Calculated properties

r2SCAN run on Zr8Ga3Ge11AsTe in Amm2 finished: shear modulus = 76 GPa, Young's modulus = 186 GPa